DFT results

Co5Cu4 (I4/mmm) by PET-OMat-S (machine-learned potential) -> minimum optical phonon frequency ω_min at the Γ point (imaginary modes negative) 129.4 1/cm
Ga₄Sb₃N (Pm3̄m) by BEEF-vdW -> minimum optical phonon frequency ω_min at the Γ point (imaginary modes negative) -258.0 1/cm
Ga₂Fe₅Ge (I4/mmm) by SevenNet-0 (machine-learned potential) -> minimum optical phonon frequency ω_min at the Γ point (imaginary modes negative) 16.49 1/cm
Au₉MnTi₂ (P4/mmm) by DFT-PBEsol -> minimum optical phonon frequency ω_min at the Γ point (imaginary modes negative) 28.18 1/cm
anatase TiO2 (I41/amd), -2% biaxial strain in the (001) plane by DFT-PBEsol -> minimum optical phonon frequency ω_min at the Γ point (imaginary modes negative) 144.3 1/cm, orientationally averaged electronic relative permittivity εr,∞ 6.622, long-wavelength refractive index n∞ averaged over polarisation directions 2.573, birefringence (ne − no) -0.128; vs experimental value: unstrained TiO2 (anatase, I41/amd): electronic permittivity = 6.25 (single crystal, from square of refractive index), refractive index = 2.6 (at 589 nm, natural mineral), size of the birefringence = 0.073 (at 589 nm, uniaxial negative)
Ti2CoNi (I4/mmm) by PET-OMat-S (machine-learned potential) -> minimum optical phonon frequency ω_min at the Γ point (imaginary modes negative) 82.23 1/cm
VBBiO (P4/nmm) by SevenNet-0 (machine-learned potential) -> minimum optical phonon frequency ω_min at the Γ point (imaginary modes negative) -310.1 1/cm
Al₂Sr₂O₅ (P4/mmm) by rigid-ion Morse (force field) -> minimum optical phonon frequency ω_min at the Γ point (imaginary modes negative) 129.7 1/cm
ordered Cd₀.₄Zn₀.₆Te (I4̄m2) by DFT-PBEsol -> minimum optical phonon frequency ω_min at the Γ point (imaginary modes negative) 33.43 1/cm
SnCu₂SbBi₂ (Cm) by DFT-PBEsol -> minimum optical phonon frequency ω_min at the Γ point (imaginary modes negative) 45.03 1/cm
MoNiMn₂O₆ (R3) by MACE-MPA-0 (machine-learned potential) -> minimum optical phonon frequency ω_min at the Γ point (imaginary modes negative) -131.7 1/cm
PdRhTi₆ (Pm3̄) by MACE-MPA-0 (machine-learned potential) -> minimum optical phonon frequency ω_min at the Γ point (imaginary modes negative) 106.9 1/cm
La2FeNiO6 (R-3) by PET-OMat-S (machine-learned potential) -> minimum optical phonon frequency ω_min at the Γ point (imaginary modes negative) 53.05 1/cm
AlRh₂Nb₂Sb (I4̄2d) by DFT-PBEsol -> minimum optical phonon frequency ω_min at the Γ point (imaginary modes negative) 110.7 1/cm
CuLaGe (P6̄m2), (0001)-plane biaxial strain: +1.5%, cell clamped out of plane by MACE-MPA-0 (machine-learned potential) -> minimum optical phonon frequency ω_min at the Γ point (imaginary modes negative) 86.88 1/cm
SrNbF6 (Fm-3m) by DFT-PBEsol -> minimum optical phonon frequency ω_min at the Γ point (imaginary modes negative) 35.07 1/cm